Computed values

Compound	Space group	Case	Theory	Volume per atom [A^3/atom]
monoclinic VMn₅Co₂O₁₂	No. 12	-	PBE+U	10
trigonal AlInPAs	No. 156	+1.5% uniaxial strain along [11-20]	GFN1-xTB (tight binding)	23
MgGeSi	R3m	-	DFT-PBEsol	20
SnGe2Si	Cm	-1.5% uniaxial strain along [100]	PET-OMat-S (machine-learned potential)	26